Calculated properties

Formula & Symmetry & Method & Result \\
\hline
WNi6Cu & P4/mmm & r2SCAN & free-carrier plasma energy without interband screening 2.92 eV; minimum unscreened ħω_p over polarizations 2.21 eV; plasmonic quality factor −ε$_{1}$/ε$_{2}$ at 633 nm 0.26; solar absorptivity of the opaque material 33 %; visible light transmittance of a 10 nm film 13 %; width of the hyperbolic frequency range 0.00 eV \\
GaLaPtSi & Cmcm & r2SCAN & free-carrier plasma energy without interband screening 4.69 eV; minimum unscreened ħω_p over polarizations 2.57 eV; lowest bulk plasmon energy 15.14 eV; plasmonic quality factor −ε$_{1}$/ε$_{2}$ at 633 nm 0.10; solar absorptivity of the opaque material 45 %; visible light transmittance of a 10 nm film 32 % \\
Ba$_{4}$Bi$_{3}$O$_{12}$Sr & Im$\bar{3}$m & r2SCAN & free-carrier plasma energy without interband screening 1.82 eV; lowest bulk plasmon energy 0.83 eV; interband transition threshold 2.66 eV; width Δ(ħω) of the transparency band above the plasmon 1.83 eV; solar absorptivity of the opaque material 84 %; visible light transmittance of a 10 nm film 91 % \\
Au$_{6}$Zn & R$\bar{3}$m & r2SCAN & free-carrier plasma energy without interband screening 8.89 eV; minimum unscreened ħω_p over polarizations 8.55 eV; plasmonic quality factor −ε$_{1}$/ε$_{2}$ at 633 nm 6.9; solar absorptivity of the opaque material 16 %; visible light transmittance of a 10 nm film 59 %; width of the hyperbolic frequency range 0.00 eV \\